Ca₂Ti₂SnO₈ (space group C2/m), (110) face, slab thickness = 10.5 Å; vdW-DF2; conduction band minimum below the vacuum level 3.60 eV
ordered PbSnS₁.₅Se₀.₅ (space group R3̄m), (101̄0) face, slab thickness = 4.8 Å; r2SCAN; conduction band minimum below the vacuum level 4.04 eV
PdNiF₆ (space group R3̄), (112̄0) face, slab thickness = 12.3 Å; PBEsol+U; conduction band minimum below the vacuum level 7.48 eV
CsK₂AsO₄ (space group I4̄2m), (100) face, slab thickness = 12.7 Å; r2SCAN; conduction band minimum below the vacuum level 1.69 eV
SrGeV₂O₈ (space group C2/m), (100) face, slab thickness = 8.4 Å; HSEsol; conduction band minimum below the vacuum level 5.00 eV
Ca2NF (space group Fd-3m), (001) surface, 4.9 Å film; r2SCAN+D3(BJ); conduction band minimum below the vacuum level 1.46 eV
ordered ZnS₀.₂₅Te₀.₇₅ (space group I4̄2m), (100) face, slab thickness = 14.7 Å; PBEsol+D3; conduction band minimum below the vacuum level 3.68 eV
GaAlSe3, Ge substituting for Ga in a sheet, 1 in 6; r2SCAN (remark: doubtful); conduction band minimum below the vacuum level 4.82 eV
HfSnPtSe₆ (space group Cm), freestanding sheet, 2-layer; LDA; conduction band minimum below the vacuum level 5.05 eV
ZrPtSe₂Te₂ (space group Cm), freestanding sheet, 2-layer; r2SCAN+D3(BJ) (remark: doubtful); conduction band minimum below the vacuum level 4.92 eV
BaCaCdPAs (space group Cmc2₁), (110) face, slab thickness = 12.7 Å; HSE12s; conduction band minimum below the vacuum level 1.85 eV
ilmenite zinc metastannate, (101̄1) face, slab thickness = 4.4 Å; PBEsol; conduction band minimum below the vacuum level 5.17 eV
KCuH₂ (space group C2/m), (110) face, slab thickness = 16.6 Å; PBEsol+D3(BJ); conduction band minimum below the vacuum level 1.74 eV
Hf₃S₄Se₂, freestanding sheet; HSE06; conduction band minimum below the vacuum level 4.79 eV
antimony(III) telluride, sulfur on the tellurium site (STe) (3-fold site) in a sheet, substitution level 1/36; LDA; conduction band minimum below the vacuum level 4.54 eV
Mg₂Cr₂O₇ (space group C2/m), (110) face, slab thickness = 9.9 Å; PBEsol; conduction band minimum below the vacuum level 4.42 eV
BaHfWN₄ (space group P2₁/m), (110) face, slab thickness = 7.9 Å; PBEsol; conduction band minimum below the vacuum level 2.04 eV
W₂SnS₅Te (space group Cm), freestanding sheet, 1-layer slab; rVV10 (remark: doubtful); conduction band minimum below the vacuum level 5.70 eV
calcium metaniobate (space group C2/m), (010) face, slab thickness = 7.6 Å; PBEsol; conduction band minimum below the vacuum level 3.00 eV
ordered Mg₀.₅Cd₀.₅S₀.₅Se₀.₅ (space group Cm), (010) face, slab thickness = 10.4 Å; PBEsol; conduction band minimum below the vacuum level 3.95 eV
SrInClBr₂ (space group P2₁/m), (010) face, slab thickness = 7.1 Å; r2SCAN; conduction band minimum below the vacuum level 1.85 eV
copper germanium sulfide (space group Imm2), (100) face, slab thickness = 3.7 Å; r2SCAN+SOC; conduction band minimum below the vacuum level 3.99 eV
SnSSe (space group P2/m), freestanding sheet, 1-layer slab; r2SCAN+D3(BJ); conduction band minimum below the vacuum level 5.18 eV
InAl2As3 (space group Pmn21), (100) surface, 8.2 Å film; r2SCAN; conduction band minimum below the vacuum level 3.94 eV